First-principles data

We ran r²SCAN on intermetallic TiIrZnCu in F-43m, No. 216 and found that its D<sub>calc</sub> is 11.04 g/cm3, its ⟨d<sub>NN</sub>⟩ is 2.622 Å, its lattice parameter a is 6.055 Å and its average nearest-neighbor distance at the 8-coordinate Zn site is 2.622 Å.
We ran r²SCAN on intermetallic PdPt<sub>3</sub>Sn<sub>4</sub> in Pm, No. 6 and found that its D<sub>calc</sub> is 12.36 g/cm3, its ⟨d<sub>NN</sub>⟩ is 2.666 Å, its lattice parameter a is 6.123 Å, its lattice parameter b is 3.970 Å, its lattice constant c is 6.446 Å and its lattice parameter β (conventional cell) is 90.01 °.
We ran r²SCAN on intermetallic BaIr<sub>2</sub>Ru in R3m, No. 160 and found that its D<sub>calc</sub> is 10.74 g/cm3, its ⟨d<sub>NN</sub>⟩ is 2.692 Å, its lattice parameter a is 4.424 Å, its lattice constant c is 17.05 Å and its average nearest-neighbor distance at the 6-coordinate Ru site is 2.584 Å.
We ran r²SCAN on intermetallic ZrVW<sub>2</sub> in P4/mmm, No. 123 and found that its D<sub>calc</sub> is 12.75 g/cm3, its ⟨d<sub>NN</sub>⟩ is 2.730 Å, its lattice parameter a is 3.153 Å, its lattice constant c is 6.678 Å and its average nearest-neighbor distance at the 8-coordinate Zr site is 2.911 Å.
We ran r²SCAN on HgZn3Se4 in P3m1 and found that its D<sub>calc</sub> is 6.083 g/cm3, its ⟨d<sub>NN</sub>⟩ is 2.478 Å, its lattice parameter a is 4.075 Å, its lattice constant c is 13.53 Å and its average nearest-neighbor distance at the 4-coordinate Se site is 2.513 Å.
We ran r²SCAN on intermetallic Mg<sub>3</sub>PtPd<sub>2</sub> in P4/mmm, No. 123 and found that its D<sub>calc</sub> is 8.539 g/cm3, its ⟨d<sub>NN</sub>⟩ is 2.726 Å, its lattice parameter a is 3.033 Å, its lattice constant c is 10.17 Å and its average nearest-neighbor distance at the 14-coordinate Pd site is 2.915 Å.
Experimentally, GaPO4 (α-quartz homeotype, P3121) has a density of 3.57 g/cm³ (single crystal, 298 K). We ran r²SCAN on CrVO4-type gallium phosphate and found that its D<sub>calc</sub> is 4.426 g/cm3, its ⟨d<sub>NN</sub>⟩ is 1.591 Å, its lattice parameter a is 5.191 Å, its lattice parameter b is 7.672 Å, its lattice constant c is 6.206 Å and its average nearest-neighbor distance at the 4-coordinate P site is 1.540 Å.
Experiment gives BaO (Fm-3m) a density of 5.992 g/cm³. When BaO in P63/m is calculated with r²SCAN, the D<sub>calc</sub> is 3.983 g/cm3, the ⟨d<sub>NN</sub>⟩ is 2.567 Å, the lattice parameter a is 10.03 Å, the lattice constant c is 4.401 Å and the shortest interatomic distance involving Ba is 2.567 Å.
When CsAuICl in Cm is calculated with GGA-PBEsol, the D<sub>calc</sub> is 3.738 g/cm3, the ⟨d<sub>NN</sub>⟩ is 2.631 Å, the lattice parameter a is 10.13 Å, the lattice parameter b is 5.865 Å, the lattice constant c is 8.115 Å and the lattice parameter β (conventional cell) is 114.9 °.
When intermetallic Ti<sub>2</sub>AlCu in P4/mmm, No. 123 is calculated with r²SCAN, the D<sub>calc</sub> is 5.172 g/cm3, the ⟨d<sub>NN</sub>⟩ is 2.722 Å, the lattice parameter a is 3.850 Å, the lattice constant c is 4.035 Å and the average nearest-neighbor distance at the 12-coordinate Cu site is 2.766 Å.
When the magnesium lead sulfide MgPb<sub>3</sub>S<sub>4</sub> in P3m1, No. 156 is calculated with HSE, the D<sub>calc</sub> is 5.114 g/cm3, the ⟨d<sub>NN</sub>⟩ is 2.653 Å, the lattice parameter a is 4.125 Å, the lattice constant c is 17.06 Å and the average nearest-neighbor distance at the 4-coordinate Pb site is 2.874 Å.
When Sn2Pb3Se2Te3 in R3m is calculated with r²SCAN, the D<sub>calc</sub> is 7.342 g/cm3, the ⟨d<sub>NN</sub>⟩ is 3.119 Å, the lattice parameter a is 4.473 Å, the lattice constant c is 54.81 Å and the first-shell ⟨d⟩ at the Pb site is 3.158 Å.
When LuNiZn4 in P-6m2 is calculated with r²SCAN, the D<sub>calc</sub> is 8.962 g/cm3, the ⟨d<sub>NN</sub>⟩ is 2.570 Å, the lattice parameter a is 5.053 Å, the lattice constant c is 4.149 Å and the average nearest-neighbor distance at the 18-coordinate Lu site is 3.152 Å.
When monoclinic InAlGa2As4 in Cm is calculated with HSE, the D<sub>calc</sub> is 4.976 g/cm3, the ⟨d<sub>NN</sub>⟩ is 2.475 Å, the lattice parameter a is 13.57 Å, the lattice parameter b is 4.088 Å, the lattice constant c is 7.098 Å and the lattice parameter β (conventional cell) is 99.96 °.
We ran r²SCAN on Ga<sub>6</sub>P<sub>3</sub>NSb<sub>2</sub> in Cm, No. 8 and found that its D<sub>calc</sub> is 5.067 g/cm3, its ⟨d<sub>NN</sub>⟩ is 2.279 Å, its lattice parameter a is 16.84 Å, its lattice parameter b is 3.908 Å, its lattice constant c is 7.871 Å and its lattice parameter β (conventional cell) is 103.5 °.
When intermetallic WCoIr in Imm2, No. 44 is calculated with r²SCAN, the D<sub>calc</sub> is 17.69 g/cm3, the ⟨d<sub>NN</sub>⟩ is 2.643 Å, the lattice parameter a is 2.736 Å, the lattice parameter b is 3.704 Å, the lattice constant c is 8.059 Å and the average nearest-neighbor distance at the 12-coordinate Ir site is 2.682 Å.
We ran r²SCAN on MoW2 in Cmme and found that its D<sub>calc</sub> is 16.22 g/cm3, its ⟨d<sub>NN</sub>⟩ is 2.735 Å, its lattice parameter a is 3.164 Å, its lattice parameter b is 4.477 Å, its lattice constant c is 13.40 Å and its average nearest-neighbor distance at the 14-coordinate Mo site is 2.918 Å.
When the yttrium scandium boride YScB<sub>4</sub> in Immm, No. 71 is calculated with r²SCAN, the D<sub>calc</sub> is 4.397 g/cm3, the ⟨d<sub>NN</sub>⟩ is 2.112 Å, the lattice parameter a is 3.223 Å, the lattice parameter b is 5.582 Å, the lattice constant c is 7.435 Å and the average nearest-neighbor distance at the 12-coordinate Sc site is 2.627 Å.
We ran r²SCAN on BeCu<sub>2</sub>GeSeS<sub>3</sub> in Cm, No. 8 and found that its D<sub>calc</sub> is 4.456 g/cm3, its ⟨d<sub>NN</sub>⟩ is 2.203 Å, its lattice parameter a is 7.321 Å, its lattice parameter b is 7.233 Å, its lattice constant c is 6.522 Å and its lattice parameter β (conventional cell) is 124.1 °.
When the thallium copper telluride TlCuTe in P4/nmm, No. 129 is calculated with r²SCAN+rVV10, the D<sub>calc</sub> is 8.533 g/cm3, the ⟨d<sub>NN</sub>⟩ is 2.886 Å, the lattice parameter a is 4.271 Å, the lattice constant c is 8.440 Å and the average nearest-neighbor distance at the 4-coordinate Te site is 2.659 Å.
As measured, LaAl (Cmcm) has a density of 5.145 g/cm³ (X-ray density). When intermetallic LaAl in I4/mmm, No. 139 is calculated with r²SCAN, the D<sub>calc</sub> is 5.077 g/cm3, the ⟨d<sub>NN</sub>⟩ is 2.994 Å, the lattice parameter a is 7.125 Å, the lattice constant c is 8.552 Å and the first-shell ⟨d⟩ at the La site is 3.442 Å.
We ran HSE on Rb<sub>3</sub>K<sub>3</sub>TeS<sub>2</sub>Se<sub>3</sub> in R3, No. 146 and found that its D<sub>calc</sub> is 2.942 g/cm3, its ⟨d<sub>NN</sub>⟩ is 2.870 Å, its lattice parameter a is 9.196 Å, its lattice constant c is 18.55 Å, its average distance from Te to the nearest atom is 2.586 Å and its average distance from S to the nearest atom is 2.280 Å.
We ran r²SCAN on intermetallic RuPt<sub>5</sub> in Cmmm, No. 65 and found that its D<sub>calc</sub> is 19.88 g/cm3, its ⟨d<sub>NN</sub>⟩ is 2.743 Å, its lattice parameter a is 3.890 Å, its lattice parameter b is 11.84 Å, its lattice constant c is 3.905 Å and its average nearest-neighbor distance at the 12-coordinate Ru site is 2.749 Å.
We ran r²SCAN on ZrTi<sub>3</sub>B<sub>2</sub>S<sub>2</sub> in P3m1, No. 156 and found that its D<sub>calc</sub> is 4.717 g/cm3, its ⟨d<sub>NN</sub>⟩ is 2.341 Å, its lattice parameter a is 3.349 Å, its lattice constant c is 11.62 Å and its average nearest-neighbor distance at the 6-coordinate B site is 2.288 Å.